{"compound": "Cs2Mg(SeO3)2", "space_group": "R-3m", "method": "DFT (r2SCAN)", "magnitude of e²qQ/h at the O site [MHz]": 8.47, "highest ν_NQR(O) [MHz]": 2.54}
{"compound": "InGaGeF6", "space_group": "P3m1", "method": "r2SCAN+rVV10", "magnitude of e²qQ/h at the Ga site [MHz]": 13.3, "highest ν_NQR(Ga) [MHz]": 6.65, "Ge-site V_zz [×10²¹ V/m²]": -12.2, "EFG asymmetry parameter η at the Ge site": 0.00, "magnitude of e²qQ/h at the Ge site [MHz]": 58.0, "highest ν_NQR(Ge) [MHz]": 9.66}